Relaxed structures from a DFT study of In at the (11-22)[1-100] symmetric tilt grain boundary in hcp Ru

They can include metastable forms and reference structures, such as a clean host or a free molecule. Learned potentials proposed many of the starting structures, and made any amorphous part.

A periodic cell (InRu175), relaxed in r2SCAN with the first 24 atoms held:
176
Lattice="9.3673 5.0477 0 0 10.0955 0 0 0 25.3809" pbc="T T T"
Ru 0.763 2.331 0
Ru 1.579 4.855 0
Ru 6.263 4.855 0
Ru 0.763 7.378 0
Ru 5.446 7.378 0
Ru 1.579 9.902 0
Ru 6.263 9.902 0
Ru 5.446 12.426 0
Ru 3.11 3.063 1.249
Ru 3.916 5.587 1.249
Ru 8.599 5.587 1.249
Ru 3.11 8.111 1.249
Ru 7.793 8.111 1.249
Ru 3.916 10.635 1.249
Ru 8.599 10.635 1.249
Ru 7.793 13.159 1.249
Ru 3.11 3.063 24.132
Ru 3.916 5.587 24.132
Ru 8.599 5.587 24.132
Ru 3.11 8.111 24.132
Ru 7.793 8.111 24.132
Ru 3.916 10.635 24.132
Ru 8.599 10.635 24.132
Ru 7.793 13.159 24.132
Ru 1.579 1.249 2.321
Ru 0.762 3.771 2.323
Ru 5.446 3.771 2.324
Ru 1.579 6.297 2.318
Ru 6.264 6.296 2.319
Ru 0.762 8.818 2.322
Ru 5.447 8.82 2.323
Ru 6.264 11.345 2.32
Ru 3.119 4.496 3.502
Ru 7.803 4.495 3.503
Ru 3.907 7.018 3.5
Ru 8.591 7.018 3.501
Ru 3.118 9.544 3.502
Ru 7.802 9.543 3.503
Ru 3.907 12.066 3.5
Ru 8.59 12.066 3.501
Ru 1.562 2.691 4.618
Ru 0.783 5.216 4.619
Ru 5.466 5.218 4.62
Ru 1.562 7.742 4.619
Ru 6.245 7.741 4.62
Ru 0.782 10.265 4.62
Ru 5.466 10.263 4.622
Ru 6.245 12.786 4.619
Ru 3.906 3.426 5.778
Ru 3.122 5.956 5.775
Ru 7.805 5.955 5.778
Ru 3.907 8.477 5.771
Ru 8.589 8.478 5.777
Ru 3.124 11.001 5.776
Ru 7.806 11.002 5.778
Ru 8.59 13.523 5.778
Ru 0.78 1.617 6.903
Ru 1.564 4.142 6.9
Ru 6.246 4.14 6.905
Ru 0.78 6.667 6.899
Ru 5.464 6.662 6.903
Ru 1.564 9.189 6.896
Ru 6.247 9.188 6.898
Ru 5.466 11.716 6.9
Ru 3.907 4.878 8.049
Ru 3.127 2.358 8.055
Ru 8.585 4.875 8.055
Ru 3.124 7.4 8.056
Ru 7.809 7.405 8.06
Ru 3.901 9.926 8.069
Ru 8.592 9.923 8.057
Ru 7.809 12.451 8.058
Ru 0.777 3.08 9.182
Ru 5.466 3.078 9.191
Ru 1.562 5.602 9.173
Ru 6.255 5.603 9.17
Ru 0.783 8.117 9.175
Ru 5.462 8.12 9.181
Ru 1.57 10.648 9.179
Ru 6.248 10.648 9.177
Ru 3.092 3.826 10.325
Ru 3.923 11.33 10.307
Ru 3.924 6.306 10.368
Ru 8.615 6.325 10.358
Ru 3.111 8.829 10.358
Ru 7.795 8.849 10.362
Ru 8.61 11.373 10.369
Ru 7.796 13.903 10.355
Ru 1.507 1.957 11.436
Ru 0.777 4.511 11.439
Ru 5.492 4.544 11.413
Ru 1.573 7.035 11.434
Ru 6.267 7.041 11.434
Ru 0.76 9.543 11.433
Ru 5.453 9.548 11.444
Ru 6.321 12.063 11.413
In 3.944 2.635 12.691
Ru 7.806 5.241 12.691
Ru 3.107 5.291 12.691
Ru 3.926 7.751 12.692
Ru 8.601 7.77 12.692
Ru 3.066 10.185 12.692
Ru 7.799 10.28 12.692
Ru 8.614 12.803 12.692
Ru 1.51 1.959 13.946
Ru 0.776 4.511 13.943
Ru 1.575 7.037 13.947
Ru 6.27 7.044 13.949
Ru 0.76 9.543 13.948
Ru 5.452 9.549 13.938
Ru 5.493 4.544 13.968
Ru 6.322 12.064 13.97
Ru 3.925 6.304 15.013
Ru 8.617 6.325 15.024
Ru 3.111 8.828 15.026
Ru 7.795 8.849 15.023
Ru 8.611 11.372 15.013
Ru 7.796 13.902 15.029
Ru 3.092 3.827 15.058
Ru 3.923 11.329 15.075
Ru 0.777 3.08 16.201
Ru 5.465 3.079 16.192
Ru 1.563 5.602 16.21
Ru 6.255 5.603 16.21
Ru 0.782 8.116 16.207
Ru 5.461 8.12 16.202
Ru 1.57 10.648 16.203
Ru 6.248 10.648 16.206
Ru 3.126 2.359 17.326
Ru 3.908 4.879 17.333
Ru 8.587 4.877 17.326
Ru 3.124 7.4 17.325
Ru 7.809 7.406 17.321
Ru 3.902 9.927 17.312
Ru 8.593 9.925 17.325
Ru 7.808 12.452 17.323
Ru 0.78 1.618 18.48
Ru 1.565 4.144 18.483
Ru 6.246 4.142 18.476
Ru 0.78 6.668 18.483
Ru 5.463 6.663 18.479
Ru 1.564 9.191 18.485
Ru 6.247 9.189 18.483
Ru 5.465 11.717 18.483
Ru 3.906 3.427 19.602
Ru 3.123 5.955 19.606
Ru 7.806 5.954 19.603
Ru 3.907 8.478 19.609
Ru 8.59 8.478 19.603
Ru 3.124 11.001 19.605
Ru 7.807 11.001 19.603
Ru 8.591 13.523 19.603
Ru 1.563 2.691 20.764
Ru 0.782 5.216 20.763
Ru 5.466 5.216 20.762
Ru 1.563 7.742 20.763
Ru 6.247 7.741 20.763
Ru 0.78 10.264 20.763
Ru 5.466 10.262 20.76
Ru 6.247 12.786 20.763
Ru 3.119 4.497 21.879
Ru 7.803 4.497 21.878
Ru 3.909 7.019 21.881
Ru 8.593 7.02 21.88
Ru 3.12 9.544 21.878
Ru 7.803 9.545 21.878
Ru 3.909 12.066 21.88
Ru 8.592 12.068 21.88
Ru 1.58 1.25 23.059
Ru 0.763 3.773 23.058
Ru 5.446 3.771 23.058
Ru 1.581 6.298 23.061
Ru 6.264 6.298 23.061
Ru 0.762 8.82 23.058
Ru 5.446 8.821 23.059
Ru 6.263 11.347 23.059

A periodic cell (InRu175), relaxed in r2SCAN with the first 24 atoms held:
176
Lattice="9.3673 5.0477 0 0 10.0955 0 0 0 25.3809" pbc="T T T"
Ru 0.763 2.331 0
Ru 1.579 4.855 0
Ru 6.263 4.855 0
Ru 0.763 7.378 0
Ru 5.446 7.378 0
Ru 1.579 9.902 0
Ru 6.263 9.902 0
Ru 5.446 12.426 0
Ru 3.11 3.063 1.249
Ru 3.916 5.587 1.249
Ru 8.599 5.587 1.249
Ru 3.11 8.111 1.249
Ru 7.793 8.111 1.249
Ru 3.916 10.635 1.249
Ru 8.599 10.635 1.249
Ru 7.793 13.159 1.249
Ru 3.11 3.063 24.132
Ru 3.916 5.587 24.132
Ru 8.599 5.587 24.132
Ru 3.11 8.111 24.132
Ru 7.793 8.111 24.132
Ru 3.916 10.635 24.132
Ru 8.599 10.635 24.132
Ru 7.793 13.159 24.132
Ru 1.578 1.25 2.319
Ru 0.762 3.774 2.321
Ru 5.446 3.773 2.322
Ru 1.58 6.296 2.317
Ru 6.263 6.298 2.32
Ru 0.762 8.82 2.321
Ru 5.446 8.821 2.322
Ru 6.262 11.345 2.319
Ru 3.118 4.498 3.503
Ru 7.8 4.498 3.501
Ru 3.905 7.022 3.502
Ru 8.59 7.02 3.5
Ru 3.118 9.545 3.503
Ru 7.801 9.545 3.502
Ru 3.907 12.067 3.501
Ru 8.589 12.072 3.501
Ru 1.561 2.689 4.617
Ru 0.781 5.221 4.613
Ru 5.463 5.22 4.617
Ru 1.561 7.745 4.612
Ru 6.242 7.741 4.619
Ru 0.783 10.266 4.617
Ru 5.465 10.267 4.619
Ru 6.245 12.789 4.619
Ru 3.903 3.432 5.782
Ru 3.121 5.954 5.782
Ru 7.804 5.955 5.78
Ru 3.904 8.48 5.771
Ru 8.588 8.482 5.777
Ru 3.121 11.009 5.776
Ru 7.801 11.008 5.777
Ru 8.588 13.529 5.769
Ru 0.776 1.627 6.888
Ru 1.563 4.149 6.883
Ru 6.243 4.141 6.897
Ru 0.778 6.67 6.898
Ru 5.464 6.67 6.899
Ru 1.558 9.189 6.911
Ru 6.247 9.192 6.897
Ru 5.462 11.717 6.902
Ru 3.908 4.886 8.045
Ru 8.575 9.938 8.046
Ru 3.122 2.359 8.065
Ru 8.587 4.884 8.064
Ru 3.129 7.411 8.061
Ru 7.802 7.412 8.053
Ru 3.901 9.931 8.063
Ru 7.806 12.449 8.059
Ru 0.761 3.12 9.134
Ru 1.572 10.616 9.123
Ru 5.459 3.084 9.18
Ru 1.569 5.599 9.179
Ru 6.262 5.601 9.182
Ru 0.777 8.114 9.175
Ru 5.463 8.127 9.181
Ru 6.245 10.649 9.196
Ru 3.143 3.867 10.323
Ru 8.533 6.291 10.329
Ru 3.965 11.356 10.323
Ru 3.927 6.335 10.364
Ru 3.106 8.84 10.371
Ru 7.799 8.842 10.363
Ru 8.595 11.377 10.355
Ru 7.784 13.884 10.368
Ru 0.726 4.584 11.422
Ru 1.583 7.032 11.442
Ru 6.266 7.037 11.446
Ru 5.449 9.546 11.447
Ru 6.25 12.075 11.444
In 1.554 1.985 11.455
Ru 5.453 4.514 11.451
Ru 0.769 9.483 11.459
Ru 3.966 2.708 12.741
Ru 3.109 5.228 12.681
Ru 7.788 5.229 12.691
Ru 3.933 7.739 12.704
Ru 8.577 7.763 12.732
Ru 3.157 10.244 12.734
Ru 7.778 10.281 12.696
Ru 8.592 12.796 12.71
Ru 0.774 4.503 13.941
Ru 5.472 4.51 13.949
Ru 1.58 7.023 13.948
Ru 0.779 9.535 13.942
Ru 6.274 7.03 13.95
Ru 5.449 9.545 13.952
Ru 6.27 12.076 13.954
Ru 1.586 1.984 14.052
Ru 3.122 3.804 15.035
Ru 3.926 6.316 15.023
Ru 8.612 6.313 15.023
Ru 3.112 8.827 15.032
Ru 7.793 8.848 15.039
Ru 3.927 11.367 15.027
Ru 8.613 11.36 15.021
Ru 7.795 13.887 15.03
Ru 0.777 3.081 16.225
Ru 5.466 3.073 16.207
Ru 1.571 5.594 16.206
Ru 6.253 5.594 16.209
Ru 0.784 8.118 16.204
Ru 5.465 8.117 16.206
Ru 1.567 10.642 16.208
Ru 6.255 10.641 16.209
Ru 3.128 2.353 17.327
Ru 3.909 4.873 17.324
Ru 8.592 4.875 17.326
Ru 3.127 7.398 17.324
Ru 7.809 7.398 17.325
Ru 3.909 9.921 17.329
Ru 8.591 9.916 17.322
Ru 7.812 12.451 17.323
Ru 0.783 1.612 18.485
Ru 1.567 4.139 18.49
Ru 6.25 4.137 18.485
Ru 0.783 6.662 18.483
Ru 5.465 6.661 18.484
Ru 1.567 9.185 18.489
Ru 6.249 9.186 18.485
Ru 5.468 11.709 18.483
Ru 3.91 3.427 19.605
Ru 7.808 5.95 19.605
Ru 3.125 5.953 19.606
Ru 3.909 8.473 19.604
Ru 8.592 8.474 19.606
Ru 3.125 10.998 19.605
Ru 7.809 10.998 19.603
Ru 8.592 13.52 19.603
Ru 1.564 2.689 20.766
Ru 0.782 5.214 20.764
Ru 5.467 5.214 20.764
Ru 1.564 7.736 20.767
Ru 6.248 7.737 20.765
Ru 0.782 10.259 20.764
Ru 5.466 10.262 20.764
Ru 6.248 12.785 20.765
Ru 3.121 4.495 21.88
Ru 7.805 4.495 21.879
Ru 3.91 7.018 21.882
Ru 8.594 7.018 21.88
Ru 3.121 9.543 21.88
Ru 7.804 9.544 21.88
Ru 3.909 12.065 21.88
Ru 8.593 12.066 21.881
Ru 1.581 1.249 23.061
Ru 0.763 3.772 23.06
Ru 5.446 3.772 23.059
Ru 1.581 6.297 23.06
Ru 6.265 6.297 23.06
Ru 0.763 8.819 23.06
Ru 5.447 8.819 23.059
Ru 6.265 11.345 23.061

A periodic cell (InRu175), relaxed in r2SCAN with the first 24 atoms held:
176
Lattice="9.3673 5.0477 0 0 10.0955 0 0 0 25.3809" pbc="T T T"
Ru 0.763 2.331 0
Ru 1.579 4.855 0
Ru 6.263 4.855 0
Ru 0.763 7.378 0
Ru 5.446 7.378 0
Ru 1.579 9.902 0
Ru 6.263 9.902 0
Ru 5.446 12.426 0
Ru 3.11 3.063 1.249
Ru 3.916 5.587 1.249
Ru 8.599 5.587 1.249
Ru 3.11 8.111 1.249
Ru 7.793 8.111 1.249
Ru 3.916 10.635 1.249
Ru 8.599 10.635 1.249
Ru 7.793 13.159 1.249
Ru 3.11 3.063 24.132
Ru 3.916 5.587 24.132
Ru 8.599 5.587 24.132
Ru 3.11 8.111 24.132
Ru 7.793 8.111 24.132
Ru 3.916 10.635 24.132
Ru 8.599 10.635 24.132
Ru 7.793 13.159 24.132
Ru 1.579 1.25 2.32
Ru 0.763 3.772 2.323
Ru 5.448 3.774 2.322
Ru 1.579 6.301 2.32
Ru 6.263 6.299 2.323
Ru 0.762 8.821 2.322
Ru 5.446 8.819 2.324
Ru 6.264 11.343 2.318
Ru 3.119 4.499 3.498
Ru 7.802 4.497 3.502
Ru 3.909 7.022 3.497
Ru 8.59 7.019 3.5
Ru 3.12 9.544 3.499
Ru 7.803 9.544 3.502
Ru 3.909 12.062 3.5
Ru 8.592 12.066 3.502
Ru 1.562 2.694 4.618
Ru 0.781 5.221 4.617
Ru 5.467 5.214 4.624
Ru 1.563 7.742 4.614
Ru 6.244 7.74 4.614
Ru 0.784 10.264 4.62
Ru 5.467 10.27 4.617
Ru 6.247 12.788 4.624
Ru 3.911 3.436 5.761
Ru 3.123 5.955 5.779
Ru 7.806 5.959 5.775
Ru 3.904 8.475 5.791
Ru 8.593 8.48 5.775
Ru 3.124 11.009 5.768
Ru 7.808 11.004 5.78
Ru 8.592 13.524 5.775
Ru 0.779 1.626 6.9
Ru 6.255 4.145 6.889
Ru 1.557 4.154 6.891
Ru 0.784 6.66 6.904
Ru 5.469 6.665 6.903
Ru 1.567 9.192 6.903
Ru 6.248 9.191 6.902
Ru 5.465 11.715 6.908
Ru 3.112 2.393 8.008
Ru 3.912 9.899 8.01
Ru 3.906 4.868 8.072
Ru 8.6 4.88 8.059
Ru 3.129 7.397 8.065
Ru 7.814 7.403 8.06
Ru 8.586 9.926 8.07
Ru 7.81 12.455 8.058
Ru 5.498 3.124 9.149
Ru 0.793 3.073 9.183
Ru 1.564 5.609 9.176
Ru 6.257 5.608 9.181
Ru 0.778 8.119 9.188
Ru 5.464 8.112 9.186
Ru 1.526 10.633 9.163
Ru 6.29 10.622 9.169
Ru 3.076 3.868 10.36
Ru 3.933 6.312 10.368
Ru 8.612 6.321 10.361
Ru 3.11 8.767 10.395
Ru 7.799 8.838 10.364
In 3.917 11.369 10.39
Ru 8.603 11.368 10.368
Ru 7.798 13.893 10.367
Ru 0.767 4.51 11.444
Ru 5.451 4.499 11.444
Ru 6.277 7.009 11.448
Ru 0.775 9.55 11.441
Ru 1.504 1.973 11.478
Ru 1.572 7.029 11.46
Ru 5.521 9.465 11.474
Ru 6.339 12.108 11.483
Ru 3.11 5.235 12.698
Ru 7.795 5.23 12.707
Ru 3.929 7.761 12.697
Ru 8.615 7.755 12.694
Ru 7.791 10.28 12.714
Ru 8.607 12.799 12.686
Ru 3.913 2.727 12.777
Ru 3.089 10.244 12.77
Ru 0.768 4.508 13.948
Ru 1.571 7.022 13.949
Ru 6.261 7.03 13.949
Ru 1.585 1.987 13.961
Ru 5.463 4.511 13.953
Ru 0.759 9.55 13.954
Ru 5.438 9.55 13.959
Ru 6.25 12.079 13.963
Ru 3.112 3.798 15.027
Ru 3.928 6.321 15.037
Ru 8.601 6.315 15.03
Ru 3.104 8.841 15.029
Ru 7.794 8.836 15.023
Ru 3.92 11.366 15.036
Ru 8.61 11.364 15.033
Ru 7.787 13.891 15.025
Ru 0.773 3.073 16.205
Ru 5.462 3.077 16.214
Ru 1.567 5.594 16.206
Ru 6.252 5.598 16.207
Ru 0.775 8.12 16.207
Ru 5.461 8.119 16.208
Ru 1.562 10.644 16.211
Ru 6.251 10.64 16.21
Ru 3.122 2.352 17.326
Ru 3.902 4.878 17.327
Ru 8.588 4.876 17.324
Ru 3.122 7.398 17.327
Ru 7.806 7.402 17.324
Ru 3.903 9.924 17.331
Ru 8.587 9.928 17.325
Ru 7.806 12.449 17.325
Ru 0.779 1.616 18.484
Ru 1.563 4.14 18.484
Ru 6.248 4.14 18.485
Ru 0.779 6.664 18.484
Ru 5.463 6.665 18.484
Ru 1.562 9.185 18.483
Ru 6.246 9.188 18.485
Ru 5.462 11.713 18.484
Ru 3.906 3.429 19.606
Ru 3.122 5.952 19.605
Ru 7.806 5.953 19.604
Ru 3.905 8.475 19.604
Ru 8.59 8.475 19.605
Ru 3.122 10.999 19.604
Ru 7.805 10.999 19.603
Ru 8.589 13.524 19.605
Ru 1.562 2.69 20.764
Ru 0.781 5.214 20.764
Ru 5.464 5.215 20.765
Ru 1.562 7.739 20.766
Ru 6.246 7.738 20.765
Ru 0.781 10.263 20.764
Ru 5.465 10.262 20.764
Ru 6.246 12.786 20.765
Ru 3.119 4.496 21.879
Ru 7.802 4.496 21.879
Ru 3.908 7.019 21.881
Ru 8.592 7.02 21.881
Ru 3.119 9.543 21.879
Ru 7.803 9.544 21.879
Ru 3.908 12.066 21.881
Ru 8.591 12.067 21.88
Ru 1.58 1.25 23.061
Ru 0.762 3.772 23.059
Ru 5.446 3.772 23.059
Ru 1.58 6.297 23.06
Ru 6.263 6.298 23.061
Ru 0.762 8.82 23.059
Ru 5.445 8.819 23.059
Ru 6.263 11.345 23.06

A periodic cell (InRu175), relaxed in r2SCAN with the first 24 atoms held:
176
Lattice="9.3673 5.0477 0 0 10.0955 0 0 0 25.3809" pbc="T T T"
Ru 0.763 2.331 0
Ru 1.579 4.855 0
Ru 6.263 4.855 0
Ru 0.763 7.378 0
Ru 5.446 7.378 0
Ru 1.579 9.902 0
Ru 6.263 9.902 0
Ru 5.446 12.426 0
Ru 3.11 3.063 1.249
Ru 3.916 5.587 1.249
Ru 8.599 5.587 1.249
Ru 3.11 8.111 1.249
Ru 7.793 8.111 1.249
Ru 3.916 10.635 1.249
Ru 8.599 10.635 1.249
Ru 7.793 13.159 1.249
Ru 3.11 3.063 24.132
Ru 3.916 5.587 24.132
Ru 8.599 5.587 24.132
Ru 3.11 8.111 24.132
Ru 7.793 8.111 24.132
Ru 3.916 10.635 24.132
Ru 8.599 10.635 24.132
Ru 7.793 13.159 24.132
Ru 1.579 1.249 2.316
Ru 0.76 3.765 2.321
Ru 5.448 3.772 2.323
Ru 1.579 6.297 2.313
Ru 6.261 6.297 2.318
Ru 0.762 8.823 2.317
Ru 5.444 8.819 2.323
Ru 6.263 11.345 2.318
Ru 3.12 4.498 3.503
Ru 7.803 4.499 3.499
Ru 3.91 7.021 3.5
Ru 8.59 7.022 3.499
Ru 3.117 9.545 3.498
Ru 7.802 9.545 3.507
Ru 3.906 12.066 3.503
Ru 8.588 12.063 3.505
Ru 1.558 2.701 4.608
Ru 0.777 5.225 4.6
Ru 5.464 5.218 4.617
Ru 1.562 7.74 4.616
Ru 6.245 7.741 4.619
Ru 0.786 10.26 4.635
Ru 5.466 10.264 4.617
Ru 6.244 12.792 4.617
Ru 3.911 3.437 5.776
Ru 3.134 5.967 5.769
Ru 7.808 5.958 5.782
Ru 3.903 8.472 5.781
Ru 8.59 8.482 5.785
Ru 3.118 11.009 5.785
Ru 7.796 11.011 5.766
Ru 8.584 13.525 5.78
Ru 1.584 4.187 6.836
Ru 0.772 1.585 6.852
Ru 6.244 4.143 6.905
Ru 0.781 6.658 6.911
Ru 5.468 6.666 6.917
Ru 1.561 9.181 6.907
Ru 6.244 9.196 6.896
Ru 5.451 11.714 6.907
Ru 3.181 2.336 8.046
Ru 7.752 7.38 8.032
Ru 8.549 9.985 8.026
Ru 3.894 4.874 8.068
Ru 8.589 4.873 8.079
Ru 3.132 7.414 8.06
Ru 3.91 9.913 8.073
Ru 7.8 12.469 8.068
In 0.762 3.066 9.166
Ru 5.456 3.07 9.194
Ru 6.248 5.587 9.192
Ru 1.587 5.666 9.178
Ru 0.767 8.116 9.191
Ru 5.469 8.116 9.191
Ru 1.588 10.565 9.207
Ru 6.246 10.645 9.189
Ru 3.152 3.792 10.396
Ru 8.566 6.249 10.412
Ru 3.921 6.317 10.366
Ru 3.112 8.829 10.383
Ru 7.738 8.858 10.406
Ru 3.918 11.361 10.379
Ru 8.612 11.358 10.371
Ru 7.785 13.865 10.378
Ru 5.458 9.54 11.444
Ru 1.584 1.965 11.503
Ru 0.76 4.503 11.505
Ru 5.435 4.498 11.451
Ru 1.571 7.026 11.457
Ru 6.25 7.015 11.464
Ru 0.767 9.553 11.459
Ru 6.258 12.065 11.454
Ru 3.937 2.702 12.712
Ru 3.114 5.227 12.705
Ru 7.786 5.227 12.713
Ru 8.602 7.749 12.71
Ru 3.919 7.761 12.702
Ru 3.106 10.278 12.716
Ru 7.782 10.276 12.704
Ru 8.604 12.797 12.708
Ru 1.576 1.975 13.967
Ru 0.769 4.507 13.962
Ru 5.46 4.501 13.953
Ru 1.577 7.023 13.953
Ru 6.258 7.027 13.955
Ru 0.775 9.546 13.958
Ru 5.449 9.549 13.951
Ru 6.265 12.072 13.954
Ru 3.108 3.793 15.03
Ru 3.924 6.313 15.03
Ru 8.607 6.315 15.03
Ru 3.105 8.837 15.028
Ru 7.792 8.839 15.029
Ru 3.925 11.363 15.032
Ru 8.608 11.368 15.036
Ru 7.793 13.883 15.028
Ru 0.781 3.069 16.204
Ru 5.463 3.07 16.207
Ru 1.569 5.595 16.214
Ru 6.251 5.592 16.209
Ru 0.779 8.115 16.208
Ru 5.462 8.117 16.206
Ru 1.567 10.637 16.215
Ru 6.251 10.639 16.208
Ru 3.125 2.35 17.324
Ru 3.906 4.875 17.324
Ru 8.589 4.873 17.326
Ru 3.127 7.401 17.326
Ru 7.808 7.398 17.323
Ru 3.906 9.922 17.325
Ru 8.589 9.923 17.326
Ru 7.807 12.445 17.326
Ru 0.78 1.613 18.485
Ru 1.564 4.137 18.484
Ru 6.248 4.137 18.485
Ru 0.78 6.66 18.486
Ru 5.465 6.662 18.483
Ru 1.564 9.184 18.485
Ru 6.249 9.184 18.484
Ru 5.464 11.71 18.484
Ru 3.907 3.426 19.605
Ru 3.123 5.95 19.604
Ru 7.807 5.951 19.605
Ru 3.907 8.473 19.606
Ru 8.59 8.474 19.604
Ru 3.123 10.998 19.604
Ru 7.806 10.998 19.604
Ru 8.591 13.521 19.605
Ru 1.563 2.689 20.765
Ru 0.782 5.213 20.764
Ru 5.465 5.213 20.764
Ru 1.563 7.736 20.766
Ru 6.247 7.736 20.765
Ru 0.782 10.261 20.763
Ru 5.465 10.26 20.763
Ru 6.247 12.785 20.765
Ru 3.119 4.495 21.879
Ru 7.803 4.495 21.878
Ru 3.908 7.018 21.88
Ru 8.593 7.018 21.881
Ru 3.119 9.543 21.88
Ru 7.803 9.542 21.879
Ru 3.909 12.065 21.88
Ru 8.592 12.066 21.88
Ru 1.58 1.249 23.06
Ru 0.762 3.771 23.059
Ru 5.446 3.771 23.06
Ru 1.579 6.297 23.061
Ru 6.264 6.297 23.06
Ru 0.762 8.82 23.059
Ru 5.446 8.819 23.058
Ru 6.264 11.344 23.061

A slab (InRu176, net moment 0.1 μB), relaxed in r2SCAN with the first 24 atoms held:
177
Lattice="9.3673 5.0477 0 0 10.0955 0 0 0 36.82" pbc="T T F"
Ru 3.11 3.058 16.586
Ru 3.917 5.582 16.586
Ru 8.601 5.582 16.586
Ru 3.11 8.106 16.586
Ru 7.793 8.106 16.586
Ru 3.917 10.629 16.586
Ru 8.601 10.63 16.586
Ru 7.793 13.153 16.586
Ru 0.765 2.327 17.836
Ru 1.579 4.851 17.836
Ru 6.262 4.851 17.836
Ru 0.765 7.375 17.836
Ru 5.448 7.375 17.836
Ru 1.579 9.899 17.836
Ru 6.262 9.899 17.836
Ru 5.448 12.423 17.836
Ru 3.112 3.066 19.086
Ru 3.915 5.59 19.086
Ru 8.599 5.59 19.086
Ru 3.112 8.114 19.086
Ru 7.795 8.114 19.086
Ru 3.915 10.637 19.086
Ru 8.599 10.637 19.086
Ru 7.795 13.161 19.086
In 3.901 2.666 5.091
Ru 1.541 1.975 6.464
Ru 0.794 4.52 6.478
Ru 5.504 4.559 6.463
Ru 1.538 7.04 6.495
Ru 6.232 7.04 6.497
Ru 5.484 9.534 6.495
Ru 0.797 9.557 6.493
Ru 6.247 12.07 6.477
Ru 3.117 3.833 7.51
Ru 3.895 6.321 7.477
Ru 8.564 6.333 7.471
Ru 3.14 8.836 7.476
Ru 7.828 8.859 7.474
Ru 3.881 11.347 7.483
Ru 8.576 11.376 7.471
Ru 7.822 13.902 7.462
Ru 0.763 3.067 8.633
Ru 5.453 3.057 8.625
Ru 1.57 5.592 8.648
Ru 0.763 8.105 8.647
Ru 5.451 8.102 8.65
Ru 1.58 10.628 8.64
Ru 6.257 10.626 8.637
Ru 6.274 5.591 8.664
Ru 3.135 2.363 9.761
Ru 3.904 4.884 9.77
Ru 8.58 4.881 9.759
Ru 3.128 7.407 9.764
Ru 7.814 7.405 9.763
Ru 3.896 9.93 9.767
Ru 8.581 9.928 9.763
Ru 7.812 12.454 9.756
Ru 0.781 1.607 10.926
Ru 1.563 4.129 10.927
Ru 6.246 4.128 10.924
Ru 0.778 6.657 10.933
Ru 5.464 6.655 10.933
Ru 1.563 9.179 10.933
Ru 6.249 9.181 10.936
Ru 5.462 11.704 10.923
Ru 3.906 3.427 12.055
Ru 3.123 5.952 12.054
Ru 7.807 5.95 12.052
Ru 3.907 8.476 12.056
Ru 8.591 8.474 12.054
Ru 3.12 10.997 12.055
Ru 7.807 10.999 12.053
Ru 8.588 13.522 12.051
Ru 1.56 2.683 13.209
Ru 0.782 5.208 13.209
Ru 5.467 5.208 13.21
Ru 1.561 7.733 13.21
Ru 6.245 7.732 13.209
Ru 0.781 10.256 13.209
Ru 5.466 10.258 13.21
Ru 6.245 12.779 13.209
Ru 3.119 4.49 14.332
Ru 7.802 4.489 14.331
Ru 3.91 7.012 14.335
Ru 8.593 7.013 14.333
Ru 3.12 9.538 14.331
Ru 7.803 9.54 14.332
Ru 3.909 12.06 14.332
Ru 8.594 12.061 14.333
Ru 1.579 1.244 15.513
Ru 0.765 3.768 15.512
Ru 5.448 3.768 15.51
Ru 1.58 6.293 15.514
Ru 6.264 6.293 15.515
Ru 0.764 8.816 15.512
Ru 5.449 8.816 15.511
Ru 6.263 11.341 15.512
Ru 1.581 1.254 20.162
Ru 0.763 3.777 20.163
Ru 5.446 3.777 20.164
Ru 1.581 6.302 20.163
Ru 6.264 6.301 20.163
Ru 0.762 8.824 20.164
Ru 5.446 8.825 20.164
Ru 6.264 11.349 20.162
Ru 3.121 4.497 21.344
Ru 7.805 4.497 21.344
Ru 3.908 7.021 21.343
Ru 8.592 7.021 21.342
Ru 3.121 9.545 21.344
Ru 7.805 9.545 21.344
Ru 3.908 12.069 21.343
Ru 8.592 12.069 21.343
Ru 1.563 2.692 22.461
Ru 0.782 5.217 22.462
Ru 5.466 5.217 22.462
Ru 1.563 7.74 22.461
Ru 6.247 7.74 22.461
Ru 0.782 10.265 22.462
Ru 5.466 10.265 22.462
Ru 6.247 12.788 22.461
Ru 3.906 3.427 23.618
Ru 3.122 5.951 23.62
Ru 7.806 5.951 23.62
Ru 3.906 8.475 23.618
Ru 8.59 8.475 23.619
Ru 3.122 10.999 23.62
Ru 7.806 10.999 23.62
Ru 8.59 13.523 23.618
Ru 0.784 1.631 24.754
Ru 1.56 4.154 24.753
Ru 6.243 4.154 24.753
Ru 0.784 6.679 24.754
Ru 5.467 6.679 24.754
Ru 1.56 9.202 24.753
Ru 6.243 9.202 24.753
Ru 5.467 11.726 24.754
Ru 3.12 2.344 25.89
Ru 3.908 4.868 25.89
Ru 8.592 4.868 25.89
Ru 3.12 7.392 25.89
Ru 7.804 7.392 25.89
Ru 3.908 9.916 25.89
Ru 8.592 9.916 25.89
Ru 7.804 12.44 25.89
Ru 0.791 3.091 27.05
Ru 5.474 3.091 27.05
Ru 1.554 5.615 27.052
Ru 6.238 5.615 27.052
Ru 0.791 8.139 27.05
Ru 5.474 8.139 27.05
Ru 1.554 10.663 27.052
Ru 6.238 10.663 27.052
Ru 3.105 3.794 28.171
Ru 3.923 6.318 28.172
Ru 8.606 6.318 28.172
Ru 3.105 8.842 28.171
Ru 7.789 8.841 28.171
Ru 3.923 11.366 28.172
Ru 8.606 11.366 28.172
Ru 7.789 13.889 28.171
Ru 1.546 2.013 29.343
Ru 0.8 4.538 29.342
Ru 5.484 4.537 29.342
Ru 1.546 7.061 29.343
Ru 6.229 7.061 29.343
Ru 0.8 9.585 29.342
Ru 5.484 9.585 29.342
Ru 6.229 12.108 29.343
Ru 3.881 2.729 30.319
Ru 3.148 5.249 30.32
Ru 7.832 5.249 30.32
Ru 3.881 7.777 30.319
Ru 8.564 7.777 30.319
Ru 3.148 10.296 30.32
Ru 7.832 10.296 30.32
Ru 8.564 12.824 30.319
